r2SCAN meta-GGA gives Th3Pd2Ge4 (310) in C2/m an E_surf of 1.14 J m⁻².
r2SCAN meta-GGA predicts that the (112) surface of Fe5Ni7 in P4/mmm has an E_surf of 2.48 J m⁻².
r2SCAN meta-GGA predicts that ScCo2Si2 (104) in I4/mmm (no spin) has an E_surf of 2.09 J m⁻².
r2SCAN meta-GGA predicts that Hf5ZnSb3 (10-10) in P63/mcm has an E_surf of 1.20 J m⁻².
r2SCAN+rVV10 predicts that BiInTe (10-15) in P3m1 has an E_surf of 0.45 J m⁻².
r2SCAN meta-GGA predicts that Ti3ON3 (310) in I-43m has an E_surf of 1.39 J m⁻².
r2SCAN meta-GGA predicts that CaO3 (010) in Aea2 has an E_surf of 0.67 J m⁻².
r2SCAN meta-GGA gives the (0001) surface of Mg14GaAl in P-6m2 an E_surf of 0.59 J m⁻².
r2SCAN meta-GGA gives rock-salt lanthanum monotelluride (100) in Fm-3m an E_surf of 0.42 J m⁻².
r2SCAN meta-GGA predicts that the (010) surface of CsLiZn3O4 in Cm has an E_surf of 0.83 J m⁻².
r2SCAN meta-GGA predicts that Cr2VO6 (101) in P42/mnm has an E_surf of 0.96 J m⁻².
r2SCAN+rVV10 predicts that calcium ferrite-type CaAl2O4 (111) in Pnma has an E_surf of 1.99 J m⁻².
r2SCAN meta-GGA predicts that the (10-11) surface of Li4SrP2 in R-3m has an E_surf of 0.61 J m⁻².
r2SCAN meta-GGA gives the (20-21) surface of Mg2Sn in P-62m an E_surf of 0.67 J m⁻².
r2SCAN meta-GGA gives the (01-11) surface of TiTa2Fe8Al in P3m1 an E_surf of 2.62 J m⁻².
r2SCAN meta-GGA predicts that the (10-11) surface of MgAs2O6 in P-31m has an E_surf of 1.05 J m⁻².